Computed values

Q: What does HSE06 give for TlCu₂NbS₄ [Ama2]?
A: The calculated bandgap is 2.4 eV.

Q: What does HSE06 give for ThO(CN₂) [C2/m]?
A: The calculated bandgap is 3.9 eV.